NiAs-type MgTe [P63/mmc], (10-10) surface, 14.5 Å film
functional: PBE+D4
γ_surf: 0.65 J/m²

Ni2SiGe [Pmc21], (010) surface, 11.3 Å film
functional: rev-vdW-DF2
remark: doubtful: it includes the strain energy of another functional's geometry
γ_surf: 2.21 J/m²

monoclinic AlNbO4 [C2/m], (100) surface, 5.8 Å film
functional: PET-MAD-S 1.6 (machine-learned potential)
γ_surf: 0.74 J/m²

GaAlO3 [R-3], (10-11) surface, 8.1 Å film
functional: PBE
remark: doubtful: it includes the strain energy of another functional's geometry
γ_surf: 1.89 J/m²

(100)-oriented TiSnO4 surface [Cmmm, no. 65], thickness t = 10.0 Å
functional: rigid-ion Morse (force field)
γ_surf: 1.90 J/m²

LaAlO3 [I4/mcm], (100) surface, 8.1 Å film
functional: PET-OMat-S+D3(BJ) (machine-learned potential)
γ_surf: 1.63 J/m²

Cr3Fe2 [C2/m], (100) surface, 11.4 Å film
functional: PET-OMat-S (machine-learned potential)
γ_surf: 3.00 J/m²

(110)-oriented TiMoSi2 surface [P2_1/m, no. 11], thickness t = 9.2 Å
functional: optB88-vdW
γ_surf: 2.09 J/m²

(11-20)-oriented Mg3P2 surface [P-3m1, no. 164], thickness t = 12.4 Å
functional: PBE
remark: doubtful: it includes the strain energy of another functional's geometry
γ_surf: 0.84 J/m²

(0001)-oriented ReFe3 surface [P6_3/mmc, no. 194], thickness t = 4.0 Å
functional: SevenNet-l3i5 (machine-learned potential)
γ_surf: 2.38 J/m²

BiPd [P63/mmc], (11-20) surface, 6.4 Å film
functional: PET-MAD-S 1.6 (machine-learned potential)
γ_surf: 0.80 J/m²

(010)-oriented Cu2SnS3 surface [Cc, no. 9], thickness t = 11.4 Å
functional: PBE+D3(BJ)
remark: doubtful: it includes the strain energy of another functional's geometry
γ_surf: 0.71 J/m²

(10-10)-oriented wurtzite AlN surface, thickness t = 5.4 Å
functional: MEAM (force field)
γ_surf: 1.60 J/m²

(11-20)-oriented Cd2Hg2SeTe3 surface [R3m, no. 160], thickness t = 11.6 Å
functional: r2SCAN+D3(BJ)
remark: doubtful: it includes the strain energy of another functional's geometry
γ_surf: 0.31 J/m²

La3Y [P63/mmc], (0001) surface, 12.0 Å film
functional: PBEsol
remark: doubtful: it includes the strain energy of another functional's geometry
γ_surf: 0.87 J/m²

(100)-oriented Pt3Au2Cu surface [C2/m, no. 12], thickness t = 4.3 Å
functional: PET-MAD-S 1.6 (machine-learned potential)
γ_surf: 1.70 J/m²

C54 TiGe2 [Fddd], (100) surface, 7.6 Å film
functional: PBE
γ_surf: 1.48 J/m²

ZrWC2 [P-6m2], (11-20) surface, 7.7 Å film
functional: PET-OMat-S (machine-learned potential)
γ_surf: 3.01 J/m²

(010)-oriented FeNiB2 surface [Pmc2_1, no. 26], thickness t = 7.8 Å
functional: PBE
remark: doubtful: it includes the strain energy of another functional's geometry
γ_surf: 2.73 J/m²

(110)-oriented rocksalt NaBr surface, thickness t = 4.3 Å
functional: PET-MAD-S 1.6 (machine-learned potential)
γ_surf: 0.29 J/m²
measured: NaBr (Fm-3m): surface energy = 0.178 J/m² ((001) face, extrapolated to 0 K, cleavage or contact angle)

(010)-oriented GaAlP2 surface [Pmc2_1, no. 26], thickness t = 6.7 Å
functional: PBEsol
γ_surf: 0.88 J/m²

(11-20)-oriented SiC surface [R-3m, no. 166], thickness t = 13.9 Å
functional: MEAM (force field)
γ_surf: 3.39 J/m²
measured: SiC (hexagonal, P63mc): mean surface energy = 3 J/m²

(10-10)-oriented NbReSi surface [P-62m, no. 189], thickness t = 11.9 Å
functional: r²SCAN
remark: doubtful: it includes the strain energy of another functional's geometry
γ_surf: 2.71 J/m²

(11-20)-oriented ZnSiSe3 surface [R3c, no. 161], thickness t = 12.9 Å
functional: PBE
remark: doubtful: the cells may differ in a second way, such as a distortion that only some of them made, so their differences needn't come from the stated change
γ_surf: -0.67 J/m²

(010)-oriented RuWO5 surface [Amm2, no. 38], thickness t = 5.9 Å
functional: LDA
remark: doubtful: it includes the strain energy of another functional's geometry
γ_surf: 1.29 J/m²

(100)-oriented ZrTiSi2 surface [Pmn2_1, no. 31], thickness t = 5.6 Å
functional: PBE
γ_surf: 1.81 J/m²

(001)-oriented m-HfO2 surface, thickness t = 10.3 Å
functional: PBE
γ_surf: 1.55 J/m²

(0001)-oriented hcp Ru surface, thickness t = 12.7 Å
functional: MS2
remark: doubtful: it includes the strain energy of another functional's geometry
γ_surf: 3.04 J/m²

(11-20)-oriented α-LiAlO2 surface, thickness t = 4.2 Å
functional: PBEsol
γ_surf: 2.36 J/m²

(010)-oriented CoV2Se4 surface [C2/m, no. 12], thickness t = 8.3 Å
functional: SevenNet-l3i5 (machine-learned potential)
γ_surf: 0.60 J/m²

(10-10)-oriented LiAuSn surface [P6_3/mmc, no. 194], thickness t = 16.4 Å
functional: PET-OMAD-S (machine-learned potential)
γ_surf: 1.06 J/m²

(100)-oriented WTiO4 surface [Pmn2_1, no. 31], thickness t = 7.1 Å
functional: PBEsol
γ_surf: 1.61 J/m²